Computed values

- CsCl-type CsBr (Pm-3m): DFT (r2SCAN) density 4.37 g cm⁻³, E_coh per atom 3.03 eV per atom [experiment: density 4.44 g/cm³ (cubic), cohesive energy 591 kJ/mol, or 3.06 eV per atom (heats of formation)]
- titanium technetium oxide (TiTcO4) (P-421m): r2SCAN+U density 5.39 g cm⁻³, energy above the convex hull of competing phases 5 meV atom⁻¹